Compound, Case, Method, Remark, Length of the new Si-F bond in the product [Å]
α-quartz SiO2(10-10) with 7.6 vicinal silanols per nm², "etch step (*O)3Si(OH) + HF(g) → (*O)3SiF + H2O(g) (HF replacing OH), 1.31 nm² cell", r²SCAN+rVV10, -, 1.58
(2×1)-reconstructed Si(100) surface with each dimer atom capped by a single Cl, "etch step (*Si)2(*SiCl)Si• + CF4(g) → (*Si)2(*SiCl)SiF + CF3(g) (the dangling bond taking F from CF4), A_cell = 1.18 nm²", r²SCAN+rVV10, -, 1.60
amorphous Si3N4 with NH2 and NH surface densities of 4.3 and 4.3 nm⁻², "etch step (*N)3Si(NH2) + HF(g) + NH3(g) → (*N)3SiF + NH3(g) + NH3(g) (HF replacing NH2, with NH3 as the proton's relay), Si site with initial Si-N bond lengths of 1.73, 1.73, 1.79 and 1.79 Å, cleavage of the 1.73 Å bond, 1.16 nm² surface cell", r²SCAN+rVV10, "its edge-sharing tetrahedra may be unusually reactive; one patch of a glass that a learned potential made; one site of one small amorphous model; the surface is metastable, as it has a lower form", 1.60